[PET-OMat-S (machine-learned potential)] Sc3PtGa5 (space group P-62m) (remark: without LO-TO splitting): highest zone-center phonon = 229 cm-1